Computed values

triclinic LiC₅H₃O₂N₄·2H₂O (P1) / r2SCAN+rVV10 shifted to the HSE06 gap / n_∞: 1.73 / clamped-ion dielectric permittivity ε(∞): 3.00 / n(589 nm): 1.77 / birefringence Δn at long wavelengths: 0.425 / double refraction for 589 nm light: 0.481 / Abbe no.: 23
tetragonal Cs₂UBr₂Cl₄ (I4/mmm) / r2SCAN+U shifted to the HSE06 gap / n_∞: 1.71 / clamped-ion dielectric permittivity ε(∞): 2.92 / n(589 nm): 1.74 / birefringence Δn at long wavelengths: 0.015 / double refraction for 589 nm light: 0.018 / Abbe no.: 35
orthorhombic CaLaCuTe₃ (calcium lanthanum copper telluride) (Cmcm) / r2SCAN+rVV10 shifted to the HSE06 gap / n_∞: 2.89 / clamped-ion dielectric permittivity ε(∞): 8.35 / n(589 nm): 3.45 / birefringence Δn at long wavelengths: 0.025 / double refraction for 589 nm light: 0.207 / direct absorption onset at α = 1 μm⁻¹: 1.83 eV
triclinic SrCuW₂O₈ (strontium copper tungsten oxide) (P1̄) / r2SCAN shifted to the HSE06 gap / n_∞: 2.00 / clamped-ion dielectric permittivity ε(∞): 4.01 / n(589 nm): 2.05 / birefringence Δn at long wavelengths: 0.195 / double refraction for 589 nm light: 0.226 / Abbe no.: 26